{"compound": "O-site N near the a-Al₂O₃/a-InGaZnO₄ interface", "system": "interface 2, depth 5.2 Å into a-Al₂O₃, 3 aluminum neighbors", "method": "r²SCAN", "remark": "one site in one model; shallow levels aren't counted; a nearby site is lower; a lower state of another sort isn't counted; includes a wider rearrangement of the stack; a more oxidized form may be more stable", "preferred charge state for a Fermi level at the valence band top of amorphous InGaZnO₄ [e]": 5, "stable charge state with the Fermi level at the conduction band minimum of a-InGaZnO₄ [e]": 0.00}
{"compound": "O-site C with added H close to the a-SiO₂/a-InGaZnO₄ interface", "system": "depth in a-InGaZnO₄ = 6.4 Å, relative to interface 2", "method": "HISS", "remark": "one site in one model; shallow levels aren't counted; includes a wider rearrangement of the stack; its depth differs with its charge", "preferred charge state for a Fermi level at the valence band top of amorphous InGaZnO₄ [e]": 7, "stable charge state with the Fermi level at the conduction band minimum of a-InGaZnO₄ [e]": 5}
{"compound": "Si on Hf's site near the interface of amorphous HfO2 on amorphous InGaZnO4", "system": "2.6 Å into the amorphous HfO2 from interface 1", "method": "HISS", "remark": "one site in one model; shallow levels aren't counted; includes a wider rearrangement of the stack", "preferred charge state for a Fermi level at the valence band top of amorphous InGaZnO₄ [e]": 2, "stable charge state with the Fermi level at the conduction band minimum of a-InGaZnO₄ [e]": 0.00}